Computed values

4H-SiC, +1.2% shear strain between [11-20] and [1-100] / DFT (PBE) / strain energy per atom 0.915 meV/atom / shear stress τ 2.346 GPa